First-principles data

## bilayer of GaSe-type GaInS2 (S-Ga-In-S from the bottom) sliding from AbbA BaaB to AbbA CbbC stacking, sites lettered from the bottom, anions in capitals
rev-vdW-DF2 results
remark: not checked against measurements
unit-cell parameter frozen at the single-layer value: 3.734 angstrom
change in the electrostatic potential offset (upper vacuum plateau minus lower): -2.3 mV
2D ferroelectric polarization (half the magnitude of the out-of-plane dipole change per area on switching): 0.010 pC/m
peak interlayer shear stress (out of AbbA CbbC stacking): 320 MPa

## β-Si3N4(0001) (NH2: 6.0 nm⁻², NH: 6.0 nm⁻²), band of the antisymmetric C-H stretch of CH3 bonded to C (4 modes per cell) at the reacting site before the step N-Hf(NH2)(NEtMe)2* + NH3 → N-Hf(NH2)2(NEtMe)* + HNEtMe (earlier: Hf(NEtMe)4 binds at N-H and loses NEtMe as HNEtMe, then NH3 replaces the grafted group's NEtMe with NH2, releasing HNEtMe), 1.5 nm² cell
r2SCAN+rVV10 results
mean bond length ⟨r⟩ of the stretching bonds: 1.094 angstrom
axial component of the bond's Cartesian interatomic force constant: 29.5 eV/Å²

## O vacancy close to the o-HfO2(100)/a-Al2O3 heterointerface, 5.1 Å into the amorphous Al2O3 from interface 2, at a site bonded to 3 Al
HISS results
remark: one site in one model; a metastable level in HSE06; the same calculation in HSE06 missed its lab check
position of the +1/0 level above the valence-band top of orthorhombic HfO2: 3.99 eV

## clean Al(111) surface, O atom (bonded to H and C, and to Al of the surface) of intact adsorbed HCOOH, coverage 0.91 per nm²
r2SCAN+rVV10 results
bond distance R(O–H): 0.97 angstrom
bond distance R(O–C): 1.56 angstrom
adsorbate–substrate bond distance d(O–Al): 1.92 angstrom
z − z(top heavy atom of the adsorbate-free surface): 2.0 angstrom

## Si0.5Ge0.5(100)-(2×1), with one H on each dimer atom, etch step (*Ge)2(*GeH)SiH + HCl(g) → (*Ge)(*GeH)SiHCl + *GeH (HCl breaking the Si-Ge back bond), at the Si that starts bonded to H at 1.49, Ge at 2.38, Ge at 2.39 and Ge at 2.45 Å, whose 2.38 Å bond breaks, 1.22 nm² cell
transition-state theory on r2SCAN+rVV10 results
remark: this method missed its lab check on barriers; a lower path may exist; one random arrangement of the alloy
log10(r/s⁻¹) for barrier crossing per vacant site from the gas at 1 Torr and 25 °C: -16.4
log10(r/s⁻¹) for barrier crossing per vacant site from the gas at 1 Torr and 250 °C: -7.9
log10(r/s⁻¹) for barrier crossing per vacant site from the gas at 1 Torr and 600 °C: -3.3
log₁₀[k(25 °C)/s⁻¹] for reaction from the adsorbed complex: -10.3
log₁₀[k(250 °C)/s⁻¹] for reaction from the adsorbed complex: -0.7

## ligand redistribution WH2(CH3)4(g) + SiH4(g) → WH3(CH3)3(g) + SiH3CH3(g)
ωB97M-V//ωB97X-D3(BJ) results
remark: not checked against measurements
Δ_rH(298 K): -57.4 kJ mol⁻¹
Gibbs free energy of the products relative to the reactants at 100 °C and 1 bar: -61.0 kJ mol⁻¹
Gibbs free energy of the products relative to the reactants at 200 °C and 1 bar: -62.2 kJ mol⁻¹
Gibbs free energy of the products relative to the reactants at 300 °C and 1 bar: -63.4 kJ mol⁻¹
Gibbs free energy of the products relative to the reactants at 400 °C and 1 bar: -64.7 kJ mol⁻¹

## amorphous oxide with a metal composition of In:Ga:Zn = 4:2:3, Zn atom (bonded to 4 O; 3.64 Å from the defect) at an O vacancy (charge 0; the missing O was bonded to 1 In, 1 Ga and 1 Zn; nearest metals Ga at 1.7 Å, Zn at 1.9 Å, In at 2.4 Å, Zn at 3.0 Å and Zn at 3.5 Å)
r2SCAN results
remark: not checked against measurements; a learned potential made the glass; with the core hole its sign may differ
initial-state contribution to the Zn 1s binding energy shift from the average over Zn atoms in the defect-free film: -0.24 eV
Zn 1s binding energy shift in the initial-state approximation, relative to the same atom without the defect: 0.05 eV

## surface reaction Ni(CH2CHCH2)2(a) → Ni(CH2CHCH2)(a) + CH2CHCH2(a) on Si-terminated NiSi2(111) with Cl preadsorbed at 7.8 atoms nm⁻², 1.15 nm² cell
r2SCAN+rVV10//rev-vdW-DF2 results
remark: the same calculation in rev-vdW-DF2 missed its lab check on clean surfaces' barriers; it may split as it lands; the surface itself rearranges; the layer rearranges into a higher form than its reference, and a lower one may exist
activation energy from the adsorbed reactant: 1.06 eV

## GaN, Ir interstitial defect, charge 0, spin 1/2, about Cs symmetry, nucleus: N with 4 Ga at 1.91 to 2.06 Å and 1 Ir at 2.44 Å, 2.44 Å from the atom with the most spin
r2SCAN on HSE06 geometries results
¹⁴N nuclear quadrupole coupling constant: -0.71 MHz
Voronoi spin population of the atom: 0.052 electrons

## reconstructed C54 TiSi2(001) slab with 0.6 O per nm² adsorbed, 1.57 nm² cell
rev-vdW-DF2//r2SCAN+rVV10 results
remark: a rebuilt layer, which a real surface needn't reach
E_vac − E_F: 4.59 eV
Φ(modified) − Φ(unmodified): 0.00 eV

## SiH3Cl* → SiH3* + Cl* on CoSi2(111), Si-terminated, 1.3 iPr-amd nm⁻² precoverage, 1.49 nm² cell, iPr-amd: N,N'-diisopropylacetamidinate
rev-vdW-DF2 results
remark: this method missed its lab check on clean surfaces' barriers; the clean surface's cell may differ in width; it binds differently on the clean surface
change in transition-state energy from the clean surface, with both energies relative to the gas: 0.00 eV

## hydroxylated α-Al2O3(0001) (15.3 bridging OH/nm²), band of the O-H stretch of hydrogen-bonded OH bonded to two Al (the higher in wavenumber of 2 such; one mode per cell) at the reacting site after the step O-H* + SiPh(OMe)3 → O-SiPh(OMe)2* + MeOH, 1.4 nm² cell
r2SCAN+rVV10 results
remark: the product may have lower forms
mean bond length ⟨r⟩ of the stretching bonds: 0.961 angstrom
axial component of the bond's Cartesian interatomic force constant: 48.6 eV/Å²
H···O H-bond distance: 1.92 angstrom